Calculations on TiFe₄B₈ in Imm2 with r2SCAN yield a volume of 8.2 Å³/atom.
Calculations on Tl₂PbMo₂O₈ in R3̄m with r2SCAN yield a volume of 17.6 Å³/atom.